DFT results

Crystal, Space group, System, Theory, Defect formation energy [eV]
In₄TeSe₂S, "R3m, No. 160", "neutral In vacancy (V_{In}) (site 3 of 4), 32-atom cell, μ_i = μ_i(pure element)", PBE+D3(BJ), 2.52
MgZn2O3, P3m1, "neutral Mg-on-Zn antisite (site 3 of 4), 36-atom cell, from the pure elements", DFT-PBEsol, -2.46